Simulation summary

r2SCAN-D4//ωB97X-D3(BJ) predicts that CH2Cl2 → CH2Cl + Cl (gas phase) (remark: not checked against measurements) has a BDE(0 K) of 3.18 eV.